When the neutral O self-interstitial (Oᵢ) in Ra₂LuSbO₆ [Fm3̄m] (30 atoms per supercell) is calculated with r²SCAN (remark: doubtful), the calculated widest gap in the density of states around EF is 1.451 eV.

When Ca₂MgV₂O₈ [R3̄m] is calculated with HSE, the median energy of optical excitations is 9.212 eV.